{"compound": "TaI2Cl2", "space_group": "Immm", "method": "r2SCAN+rVV10", "ΔHf [eV atom⁻¹]": -1.11}
{"compound": "natroxalate (sodium oxalate)", "method": "r²SCAN", "ΔHf [eV atom⁻¹]": -1.65, "measured": "formation enthalpy = -1318 kJ/mol (298 K)"}
{"compound": "CaNiPd3O8", "space_group": "R-3m", "method": "r2SCAN+U", "ΔHf [eV atom⁻¹]": -1.16}
{"compound": "CaZn", "space_group": "Cmcm", "method": "r²SCAN", "ΔHf [eV atom⁻¹]": -0.25}